GFN1-xTB (tight binding) gives tetragonal PbSe₂ (I4/mcm) (uniaxially strained by -0.75% along [100]) (remark: without LO-TO splitting) a highest optical phonon frequency at Γ of 302 cm^-1.
PBEsol predicts that orthorhombic TaKO₃ (Cmmm) has an elastic-constant Debye temperature T_D of 434.4 K. Measurements on TaKO3 (Pm-3m) find a Debye temperature of 311 K (single crystal).